Simulation summary

the RPA on formation and cohesion (on r2SCAN's orbitals) gives ordered Zr0.8Ti0.2N (I4/m) (remark: from hcp Zr and hcp Ti) a RPA-calculated E_form of -1.80 eV/atom.